Crystal & Space group & Functional & Result \\
\hline
Ca3Mg7Ag4 & C2/m, No. 12 & r²SCAN & ratio of absorption cross-section to particle volume for a small sphere suspended in water at wavelengths of 400 to 700 nm 24 μm²/μm³; ratio of absorption cross-section to particle volume for a small sphere suspended in water at wavelengths of 700 to 1350 nm 2.0 μm²/μm³ \\
Na2TlPuI6 & R3, No. 146 & r²SCAN+rVV10 & average electron effective mass 28.00 m_0 \\
Sr2Ag4Ga3Al & P-4m2 & r²SCAN & average Bader charge of Sr 1.40 e; average Bader charge of Ag -0.85 e; average Bader charge of Ga -0.10 e; average Bader charge of Al 0.87 e \\
TlTiVO6 & P42nm, No. 102 & r²SCAN & avg. Bader vol. (Tl) 14.8 Å3; avg. Bader vol. (Ti) 6.9 Å3; avg. Bader vol. (V) 6.3 Å3; avg. Bader vol. (O) 12.3 Å3 \\
In5GaF8 & I-4, No. 82 & r²SCAN & m*_DOS (electrons) 1.5 m_0; Nc at 300 K 4.8e+19 cm⁻³; ΔE to next CB 0.54 eV; hole effective mass mh* 4.2 m_0; m*_DOS,h 11 m_0; effective density of states in the valence band at 300 K 9.1e+20 cm⁻³ \\
Fe3O2F4 & C2, No. 5 & r²SCAN+U & mh* along [101] 5.2 m_0 \\
IrAu3Zn6 & P21/m & r²SCAN & number of electrons in occupied 5d states per Ir atom 8.6; normalized first moment of the occupied Ir 5d projected density of states about EF -2.61 eV; number of electrons in occupied 5d states per Au atom 9.8; normalized first moment of the occupied Au 5d projected density of states about EF -5.19 eV; number of electrons in occupied 3d states per Zn atom 10; normalized first moment of the occupied Zn 3d projected density of states about EF -7.77 eV \\
Hf3Ni12Sn & P4/mmm, No. 123 & r²SCAN & number of electrons in occupied 5d states per Hf atom 3.3; normalized first moment of the occupied Hf 5d projected density of states about EF -3.45 eV; number of electrons in occupied 3d states per Ni atom 8.9; normalized first moment of the occupied Ni 3d projected density of states about EF -2.19 eV; number of electrons in occupied 5s states per Sn atom 1.5; normalized first moment of the occupied Sn 5s projected density of states about EF -8.81 eV \\